Computed values

| Crystal | Symmetry | Case | Functional | Remark | Result |
|---|---|---|---|---|---|
| β-Si3N4 | P63/m | vacancy of N next to a vacancy of Si, on the N site with 3 Si neighbours at a mean 1.74 Å, net spin 0 μB at charge -1 and 1 μB at charge -2, in a metastable form at charge -2 | hybrid DFT (HSE06) | one charge is never the lowest (negative U) | (-/2-) double acceptor level above the valence band 2.70 eV; (-/2-) double acceptor level below the conduction band 3.06 eV |
| alpha-quartz germanium oxide | P3$_{1}$21, trigonal | interstitial silicon atom (Si$_{i}$) | r²SCAN with HSE06 band edges | a lower state may be missing; an unsure finite-size correction; a charge may not be stable; the host's gap may be too narrow; the carriers probably lie mostly on the host's atoms; the guest may have taken a host atom's site | (4+/3+) transition level above the valence band 1.47 eV; (4+/3+) transition level below the conduction band 4.02 eV; (3+/2+) triple donor level above the valence band 1.66 eV; (3+/2+) triple donor level below the conduction band 3.82 eV |
| YAG (yttrium aluminum garnet) | Ia$\bar{3}$d, cubic | aluminum-site magnesium (Mg$_{Al}$), Wyckoff 16a site, 6-fold coordinated by O, mean neighbour distance 1.92 Å | r²SCAN with HSE06 band edges + a polaron self-interaction correction | a charge may not be stable; the host's gap may be too narrow; the carriers probably lie mostly on the host's atoms; this method missed its lab check | (0/-) acceptor level above the valence band 1.16 eV; (0/-) acceptor level below the conduction band 5.09 eV |
| molybdenite (molybdenum(IV) sulfide) | P6$_{3}$/mmc, hexagonal | molybdenum-site copper (Cu$_{Mo}$) | r²SCAN+rVV10 with HSE06 band edges | less sure for a partly filled d or f shell; this method missed its lab check | (0/-) acceptor level above the valence band 0.53 eV; (0/-) acceptor level below the conduction band 0.94 eV; (-/2-) double acceptor level above the valence band 1.10 eV; (-/2-) double acceptor level below the conduction band 0.38 eV |
| 4H-carborundum | - | carbon-site oxygen (O$_{C}$), Wyckoff 2b site, 4-fold coordinated by Si, mean neighbour distance 1.88 Å | r²SCAN with HSE06 band edges | the host's gap may be too narrow | (2+/+) double donor level above the valence band 2.16 eV; (2+/+) double donor level below the conduction band 0.98 eV; (+/0) donor level above the valence band 2.64 eV; (+/0) donor level below the conduction band 0.50 eV |
| aluminium nitride (AlN) | - | aluminum-site platinum (Pt$_{Al}$), lowest formation energy configuration for each q | DD-r²SCAN | not checked against measurements | (0/-) acceptor level above the valence band 3.37 eV; d(E$_{T}$ − E$_{V}$)/dp, 0/-1 level 8 meV/GPa; d(E$_{C}$ − E$_{T}$)/dp, 0/-1 level 36 meV/GPa |
| rhombohedral yttrium oxide fluoride | R$\bar{3}$m, rhombohedral | yttrium-site ruthenium (Ru$_{Y}$) | hybrid DFT (HSE06) | less sure for a partly filled d or f shell; the host's gap may be too narrow | (0/-) acceptor level above the valence band 3.49 eV; (0/-) acceptor level below the conduction band 3.14 eV; (-/2-) double acceptor level above the valence band 4.53 eV; (-/2-) double acceptor level below the conduction band 2.10 eV; (2-/3-) triple acceptor level above the valence band 5.44 eV; (2-/3-) triple acceptor level below the conduction band 1.19 eV |
| α-Al2O3 | R-3c | interstitial O, in its lowest form at each charge | hybrid DFT (HSE06) | not checked against measurements | (0/2-) transition level above the valence band 4.27 eV; d(E$_{T}$ − E$_{V}$)/dp, 0/-2 level 12 meV/GPa; d(E$_{C}$ − E$_{T}$)/dp, 0/-2 level 39 meV/GPa |
| ferroelectric orthorhombic hafnium dioxide | - | oxygen–silicon defect pair (O$_{i}$–Si$_{Hf}$), lowest formation energy configuration for each q | DD-r²SCAN | not checked against measurements | (+/0) donor level above the valence band 1.58 eV; d(E$_{T}$ − E$_{V}$)/dp, +1/0 level -2 meV/GPa; d(E$_{C}$ − E$_{T}$)/dp, +1/0 level 14 meV/GPa |
| vacancy on an inner site of S in free-standing monolayer TiS3 | - | - | r²SCAN+rVV10 + SOC | such values missed their lab check | (2+/+) double donor level above the valence band -0.47 eV; (2+/+) double donor level below the conduction band 0.99 eV; ε(+2/+1) vs. vacuum -6.06 eV |
| indium gallium zinc oxide (InGaZnO$_{4}$) | P2/m, monoclinic | zinc on the indium site (Zn$_{In}$), ordered-cation cell, In site, coordination number 6 (O), d$_{avg}$ = 2.19 Å, M = 2 μB (q = +1), M = 1 μB (q = 0) | HISS | this method missed its lab check | (+/0) donor level above the valence band 0.69 eV; (+/0) donor level below the conduction band 3.35 eV |
| ZrO2 | P42/nmc | interstitial Co | DD-RSH-CAM | a lower state may be missing; less sure for a partly filled d or f shell; an unsure finite-size correction; a charge may not be stable; the carriers may be the host's own; this method missed its lab check | (7+/6+) transition level above the valence band 1.31 eV; (7+/6+) transition level below the conduction band 5.35 eV |
| gallium(III) nitride (GaN) | - | gallium-site ruthenium (Ru$_{Ga}$), spin magnetic moments of 1 and 2 μB in charge states 0 and -1, respectively, metastable in charge state -1 | hybrid DFT (HSE06) | - | (0/-) acceptor level above the valence band 3.03 eV; (0/-) acceptor level below the conduction band 0.19 eV |
| elemental silicon (Si) | - | oxygen–vacancy defect pair (O$_{i}$–V$_{Si}$), total spin moment of 0 μB in the 0 charge state and 1 μB in the -1 charge state | HISS | this method missed its lab check | (0/-) acceptor level above the valence band 1.02 eV; (0/-) acceptor level below the conduction band 0.40 eV |
| HfZrO4 | Cmmm | Sc on Hf's site | r²SCAN with HSE06 band edges + a polaron self-interaction correction | less sure for a partly filled d or f shell; the host's gap may be too narrow; this method missed its lab check | (0/-) acceptor level above the valence band 0.62 eV; (0/-) acceptor level below the conduction band 4.68 eV |
| free-standing GaS monolayer with an Ti adatom | - | - | r²SCAN+rVV10 | the same atoms are lower as another defect; an unsure charge correction; such values missed their lab check | (-/2-) double acceptor level above the valence band 3.00 eV; (-/2-) double acceptor level below the conduction band -0.19 eV; ε(-1/-2) vs. vacuum -3.50 eV |
| single interstitial Ru atom in a-HfO$_{2}$ | - | averaged over cells with only the lowest-energy site of each counted | PBEsol on r²SCAN geometries | not checked against measurements; a learned potential made the glass | (3+/2+) triple donor level above the valence band 1.26 eV; (2+/0) transition level above the valence band 2.04 eV; (0/-) acceptor level above the valence band 3.43 eV |
| extra W atom at an in-layer interstitial site of free-standing ML 2H-WSe$_{2}$ at 4% tensile biaxial strain | - | - | rev-vdW-DF2 | the same atoms are lower as another defect; such values missed their lab check | (0/-) acceptor level above the valence band 1.31 eV; (0/-) acceptor level below the conduction band -0.22 eV; ε(0/-1) vs. vacuum -4.11 eV |
| Al$_{7}$ScN$_{8}$ | Cm, monoclinic | scandium-site ruthenium (Ru$_{Sc}$), ordered alloy | r²SCAN with HSE06 band edges | less sure for a partly filled d or f shell; an unsure finite-size correction; the host's gap may be too narrow | (3+/2+) triple donor level above the valence band 0.60 eV; (3+/2+) triple donor level below the conduction band 4.74 eV |
| Co adatom defect in free-standing monolayer MoSe$_{2}$ (2H phase) | - | - | hybrid DFT (HSE06) | such values missed their lab check | (+/0) donor level above the valence band 1.23 eV; (+/0) donor level below the conduction band 0.75 eV; ε(+1/0) vs. vacuum -4.49 eV |
| single interstitial Ru atom in a-MgSiO$_{3}$ | - | averaged over cells with only the lowest-energy site of each counted | HSE06 on r²SCAN geometries | not checked against measurements; a learned potential made the glass | (4+/3+) transition level above the valence band 0.51 eV; (3+/2+) triple donor level above the valence band 1.99 eV; (2+/+) double donor level above the valence band 2.55 eV; (+/-) transition level above the valence band 3.76 eV |
| disilicon dinitride oxide (Si$_{2}$ON$_{2}$) | Cmc2$_{1}$, orthorhombic | oxygen-site chlorine (Cl$_{O}$) | DD-RSH-CAM | the carriers may be the host's own; the host's gap may be too wide; this method missed its lab check | (+/-) transition level above the valence band 5.24 eV; (+/-) transition level below the conduction band 2.87 eV |
| P substituting for Mo in free-standing monolayer 2H-MoTe$_{2}$ | - | - | r²SCAN+rVV10 + SOC | such values missed their lab check | (+/0) donor level above the valence band -0.05 eV; (+/0) donor level below the conduction band 1.09 eV; ε(+1/0) vs. vacuum -4.99 eV; (0/-) acceptor level above the valence band 0.61 eV; (0/-) acceptor level below the conduction band 0.43 eV; ε(0/-1) vs. vacuum -4.34 eV |
| carbon (C) | Fd$\bar{3}$m, cubic | nitrogen–arsenic defect pair (N$_{C}$–As$_{C}$), lowest formation energy configuration for each q | DFT (r2SCAN) | the pair may not be bound | (2+/+) double donor level above the valence band 1.68 eV; d(E$_{T}$ − E$_{V}$)/dp, +2/+1 level 10 meV/GPa; d(E$_{C}$ − E$_{T}$)/dp, +2/+1 level -5 meV/GPa |